Within ωB97M-V/SMD//B3LYP-D4, the aqueous cleavage of the Si-O bond of SiF3-OSiH3 (a cluster model of SiO2) by acid hydrolysis with H3O⁺ (6 further explicit waters, etchant at 1 mol/L, associative path) (remark: this method missed its lab check; rough, as its top isn't a saddle; probably too high, as the hydronium must stay beside the bond) is found to have an overall free-energy barrier ΔG‡ (25 °C, largest climb from the reactants or any earlier minimum) of 42.5 kJ/mol, a log10 of the Eyring rate constant per bond (s⁻¹) at 25 °C and 1 M etchant of 5.3 and a common logarithm of the per-bond second-order rate constant k2 in L mol⁻¹ s⁻¹ (Eyring theory, 25 °C, infinite dilution) of 5.3.